Calculations on Cu2AlGaO4 in Imm2 (-1% biaxial strain in the (001) plane) with r2SCAN yield an elastic strain energy of 3.314 meV atom⁻¹ and a half-trace of the in-plane stress tensor (compression negative) of -4.812 GPa.

With MACE-MPA-0+D3(BJ) (machine-learned potential), we obtain for Td-TaIrTe4 (+1% (001) biaxial strain) an elastic strain energy of 2.179 meV atom⁻¹ and a half-trace of the in-plane stress tensor (compression negative) of 1.344 GPa.

With r2SCAN, we obtain for CuAu-type GaInAs2 (+1% (001) biaxial strain) an elastic strain energy of 1.723 meV atom⁻¹ and a half-trace of the in-plane stress tensor (compression negative) of 0.981 GPa.

Calculations on Ru4GeSi3 in R3 (-2% biaxial strain in the (0001) plane) with PET-OMAD-S (machine-learned potential) yield an elastic strain energy of 12.97 meV atom⁻¹ and a half-trace of the in-plane stress tensor (compression negative) of -8.116 GPa.

With EAM (force field), we obtain for L10 NiFe (-0.5% (001) biaxial strain) an elastic strain energy of 0.288 meV atom⁻¹ and a half-trace of the in-plane stress tensor (compression negative) of -0.912 GPa.

With PBE+D3, we obtain for rhombohedral BiSb7Te12 in R3m (+2% biaxial (0001) strain at constant perpendicular cell length) an elastic strain energy of 7.709 meV atom⁻¹ and a half-trace of the in-plane stress tensor (compression negative) of 1.784 GPa.

With PBE, we obtain for cubic Al3GaBi4 in P-43m (+1% (001) biaxial strain) an elastic strain energy of 1.105 meV atom⁻¹ and a half-trace of the in-plane stress tensor (compression negative) of 0.549 GPa.

Calculations on rhombohedral LiBiPb2O6 in R3 (-1.5% (0001) biaxial strain) with PET-MAD-S 1.6 (machine-learned potential) yield an elastic strain energy of 3.703 meV atom⁻¹ and a half-trace of the in-plane stress tensor (compression negative) of -2.801 GPa.

Calculations on monoclinic Sn4Se5S3 in Cm (uniaxial strain ε = -0.5% along [100]) with PBE yield an elastic strain energy of 0.120 meV atom⁻¹ and a uniaxial stress (tension positive) of -0.285 GPa.

With PBE, we obtain for CdZn3S2Se2 in P3m1 (+1.2% uniaxial strain along [1-100]) an elastic strain energy of 0.607 meV atom⁻¹ and a uniaxial stress (tension positive) of 0.784 GPa.

Calculations on HfPtSi in Pnma (+1.5% biaxial strain in the (001) plane) with PET-OMat-S+D3(BJ) (machine-learned potential) yield an elastic strain energy of 7.948 meV atom⁻¹ and a half-trace of the in-plane stress tensor (compression negative) of 5.242 GPa.

With PET-MAD-S 1.6 (machine-learned potential), we obtain for orthorhombic LiRh3 in Imm2 (+1.6% biaxial (100) strain at constant perpendicular cell length) an elastic strain energy of 8.351 meV atom⁻¹ and a half-trace of the in-plane stress tensor (compression negative) of 6.025 GPa.

Calculations on orthorhombic FeCoNi2 in Pmm2 (+2.4% biaxial (010) strain at constant perpendicular cell length) with PBEsol (remark: doubtful) yield an elastic strain energy of 17.05 meV atom⁻¹.

With PBE, we obtain for orthorhombic NaOH (uniaxial strain ε = -1.5% along [010]) an elastic strain energy of 0.334 meV atom⁻¹ and a uniaxial stress (tension positive) of -0.302 GPa.

With PET-OMat-S (machine-learned potential), we obtain for orthorhombic MnFeNi2P2 in Pmn21 (-1% (001) biaxial strain) an elastic strain energy of 1.920 meV atom⁻¹ and a half-trace of the in-plane stress tensor (compression negative) of -2.844 GPa.

Calculations on SiC in R-3m (+1.6% uniaxial strain along [11-20]) with GFN1-xTB (tight binding) yield an elastic strain energy of 2.972 meV atom⁻¹ and a uniaxial stress (tension positive) of 5.088 GPa.

With PET-OMAD-S (machine-learned potential), we obtain for rhombohedral PbSc2B2O7 in R32 (uniaxial strain ε = +1% along [0001]) an elastic strain energy of 0.337 meV atom⁻¹ and a uniaxial stress (tension positive) of 0.624 GPa.

With MACE-MPA-0 (machine-learned potential), we obtain for rhombohedral Hf3Ti2N5 in R-3m (-1.6% (0001) biaxial strain) an elastic strain energy of 8.207 meV atom⁻¹ and a half-trace of the in-plane stress tensor (compression negative) of -7.651 GPa.

Calculations on monoclinic Ge9Sn2Si in Cm (uniaxial strain ε = +0.75% along [001]) with GFN1-xTB (tight binding) yield an elastic strain energy of 0.351 meV atom⁻¹ and a uniaxial stress (tension positive) of 0.616 GPa.

Calculations on O3-NaRhO2 (+1.5% biaxial (0001) strain at constant perpendicular cell length) with PBE yield an elastic strain energy of 5.377 meV atom⁻¹ and a half-trace of the in-plane stress tensor (compression negative) of 4.941 GPa.

Calculations on orthorhombic SiGeO4 in Cmmm (-2.25% biaxial (001) strain at constant perpendicular cell length) with PBEsol yield an elastic strain energy of 17.25 meV atom⁻¹ and a half-trace of the in-plane stress tensor (compression negative) of -14.49 GPa.

With PBE, we obtain for tetragonal Pb4SnSe5 in I4/mmm (+2% biaxial (001) strain at constant perpendicular cell length) an elastic strain energy of 8.700 meV atom⁻¹ and a half-trace of the in-plane stress tensor (compression negative) of 2.247 GPa.

With PET-OMAD-S+D3(BJ) (machine-learned potential), we obtain for rhombohedral Ba2STe in R-3m (-0.75% (0001) biaxial strain) an elastic strain energy of 0.702 meV atom⁻¹ and a half-trace of the in-plane stress tensor (compression negative) of -0.428 GPa.

Calculations on rhombohedral Pb5S3Te2 in R-3m (-0.8% (0001) biaxial strain) with PBEsol yield an elastic strain energy of 0.888 meV atom⁻¹ and a half-trace of the in-plane stress tensor (compression negative) of -0.601 GPa.